compound  symmetry  system  theory  remark  result
C14 TiCr2  P63/mmc  -2% biaxial strain in the (0001) plane  hybrid DFT (HSE06)  -  calculated electronic band gap 0.00 eV
Cu2Zn2F7  C2/m  -  DFT (PBEsol)  without LO-TO splitting  highest optical phonon frequency at Γ 599 cm⁻¹